DFT results

DFT-PBEsol gives monoclinic Cu2SiS3 a mean Cu–neighbor distance (4 nearest neighbors) of 2.271 Å.